We ran LDA (VWN) on TaPd<sub>2</sub>Ni (No. 123) and found that its net magnetization is 0.00 Bohr magnetons per atom.